According to PET-OMAD-S (machine-learned potential), B(i) (q = 0) in Al3 Rh2 Ru1 (P4/mmm) (vs. pure elements, 24 atoms/cell) has an E_f of 1.89 eV.